1. AcNiGe$_2$(130) [Cmcm, orthorhombic], spin-restricted: r²SCAN work function 3.91 eV
2. Ca$_3$Si$_4$(121) [Immm, orthorhombic]: r²SCAN work function 3.49 eV
3. LaAu(311) [Fm-3m, cubic]: GGA-PBE work function 3.06 eV
4. Th$_5$GeS$_4$(110) [I4/mmm, tetragonal]: GGA-PBE work function 2.66 eV